Calculated properties

[rev-vdW-DF2] reaction N2H4* → 2 NH2* on Rh(111) precovered with 1.3 hfac per nm², 1.57 nm² cell, hfac: hexafluoroacetylacetonate: transition-state N–N bond length for the bond being broken = 2.34 Å, abs(ν_imag) at the TS, rigid slab = 126 1/cm, q_ads(TS), net Bader charge = -0.09 e, zero-point vibrational energy correction to the forward reaction barrier = -0.17 eV
[rev-vdW-DF2] reaction N2H4* → 2 NH2* on Ru(10-15) precovered with 0.6 cymene per nm², 1.69 nm² cell, cymene: p-cymene (remark: the search may have missed a lower arrangement of the layer): transition-state N–N bond length for the bond being broken = 1.83 Å, abs(ν_imag) at the TS, rigid slab = 495 1/cm, q_ads(TS), net Bader charge = -0.09 e, zero-point vibrational energy correction to the forward reaction barrier = -0.10 eV